[LDA on r²SCAN+rVV10 geometries] short-circuited Pt/o-Hf0.5Zr0.5O2/Pt heterostructure (polar Pca2_1 phase, all layers (111)-oriented), 6 cation planes thick, ordered alloy, fcc Pt strained to fit the film, abrupt single-domain model, polarization counted from cubic fluorite, with 1/2 H added for each outermost cation at its top interface, at the bottom electrode (remark: the same calculation in r2SCAN+rVV10 missed its lab check; an electrode reconstructed; includes any change in the interface's bonding): n-type Schottky barrier for P away from the electrode relative to P toward it = 0.06 eV
[spin-polarized r²SCAN+rVV10 on geometries relaxed without spin] ferroelectric orthorhombic (Pca2_1) Hf0.5Zr0.5O2(001) sandwiched between RuAl(110) electrodes under short-circuit conditions, ferroelectric: ordered alloy, 10 cation layers, single domain, electrodes: CsCl-type RuAl strained to the ferroelectric, interfaces: abrupt, polarization reference: cubic fluorite (remark: the same calculation in r2SCAN+rVV10 missed its lab check; includes any change in the interface's bonding): n-type Schottky barrier for P away from the electrode relative to P toward it = -0.04 eV
[LDA on r²SCAN+rVV10 geometries] short-circuited Ir(111)/ZrO2(001)/Ir(111) capacitor with a polar Pca2_1 film, monodomain ferroelectric 8 cation layers thick, fcc Ir strained to be commensurate with it, sharp interfaces, zero of polarization at cubic fluorite (remark: the same calculation in r2SCAN+rVV10 missed its lab check; the electrode is strained by up to 6.2%; includes any change in the interface's bonding): n-type Schottky barrier for P away from the electrode relative to P toward it = 0.01 eV
[LDA on r²SCAN+rVV10 geometries] ferroelectric orthorhombic (Pca2_1) ZrO2(001) sandwiched between NiAl(110) electrodes under short-circuit conditions, sharp-interface monodomain model, 8 cation planes, NiAl (CsCl prototype) strained to the film's in-plane cell, cubic fluorite reference for P (remark: the same calculation in r2SCAN+rVV10 missed its lab check; the electrode is strained by up to 7.8%; an electrode reconstructed; includes any change in the interface's bonding): n-type Schottky barrier for P away from the electrode relative to P toward it = 0.18 eV
[LDA on r²SCAN+rVV10 geometries] (0001)-oriented wurtzite Al0.67Sc0.33N between shorted (110)-oriented molybdenum electrodes, 8 cation planes thick, ordered alloy with zigzag chains of the rarer cation, bcc Mo strained to fit the film, single domain, with 1/3 O added for each outermost cation at its top interface, at the bottom electrode (remark: the same calculation in r2SCAN+rVV10 missed its lab check; an interface reacted; includes any change in the interface's bonding): n-type Schottky barrier for P away from the electrode relative to P toward it = -0.38 eV
[RPBE on r²SCAN+rVV10 geometries] a shorted capacitor of tetragonal (P4mm) PbZr0.5Ti0.5O3 (001) between Cu(001) electrodes, 16 cation planes thick, ending in (Zr,Ti)O2 below and PbO above, ordered alloy, fcc Cu strained to fit the film, single domain, at the top electrode (remark: the same calculation in r2SCAN+rVV10 missed its lab check; an interface reacted; a band edge may be pinned at the Fermi level; includes any change in the interface's bonding): n-type Schottky barrier for P away from the electrode relative to P toward it = 0.08 eV
[TASK on r²SCAN+rVV10 geometries] a shorted capacitor of polar (Pca21) HfO2 (001) between RuAl(110) electrodes, 8 cation planes thick, CsCl-type RuAl strained to fit the film, abrupt single-domain model, polarization counted from cubic fluorite (remark: the same calculation in r2SCAN+rVV10 missed its lab check; includes any change in the interface's bonding): n-type Schottky barrier for P away from the electrode relative to P toward it = -0.70 eV
[r²SCAN+rVV10] short-circuited Ir/o-Hf0.5Zr0.5O2/Ir heterostructure (polar Pca2_1 phase, all layers (111)-oriented), 6 cation planes thick, ordered alloy, fcc Ir strained to fit the film, abrupt single-domain model, polarization counted from cubic fluorite, with 1 O removed for each outermost cation at its top interface, at the bottom electrode (remark: this method missed its lab check; includes any change in the interface's bonding): n-type Schottky barrier for P away from the electrode relative to P toward it = -0.20 eV, effective screening length λ_eff = -0.029 angstrom